MoF6* → MoF5* + F* on Mo(110) precovered with 7.1 F/nm², 1.12 nm² cell / r2SCAN+rVV10//rev-vdW-DF2 (remark: the same calculation in rev-vdW-DF2 missed its lab check on clean surfaces' barriers; the layer rearranges into a higher form than its reference, and a lower one may exist; it may split as it lands; no saddle, as the path falls straight to the products; further bonds break past the saddle; the top lies below the separated reactants or products) / maximum energy along the proposed path relative to the separately adsorbed products: 1.75 eV
O3* → O2* + O* on Ru(0001) precovered with 5.9 O/nm², 1.02 nm² cell / optB88-vdW//rev-vdW-DF2 (remark: the same calculation in rev-vdW-DF2 missed its lab check on clean surfaces' barriers; no saddle, as the path falls straight to the products; a reactant or product has no intact minimum) / maximum energy along the proposed path relative to the separately adsorbed products: 2.49 eV / E_a,app along the proposed path (gas-phase reactant as reference): -3.22 eV
reaction NiCl* → Ni* + Cl* on Al/Ni-terminated NiAl(110) precovered with 7.5 AlCl per nm², 0.94 nm² cell / optB88-vdW//rev-vdW-DF2 (remark: the same calculation in rev-vdW-DF2 missed its lab check on clean surfaces' barriers; the layer rearranges into a higher form than its reference, and a lower one may exist; an adsorbed state may be short-lived; the barrier may be far too high, as the top wasn't joined to the reactant; no saddle, as the path falls straight to the products) / maximum energy along the proposed path relative to the separately adsorbed products: 1.28 eV
O3* → O2* + O* on Ir(111) precovered with 5.8 O/nm², 1.03 nm² cell / rev-vdW-DF2 (remark: this method missed its lab check on clean surfaces' barriers; no saddle was found on the path) / maximum energy along the proposed path relative to the separately adsorbed products: 1.77 eV / E_a,app along the proposed path (gas-phase reactant as reference): -2.46 eV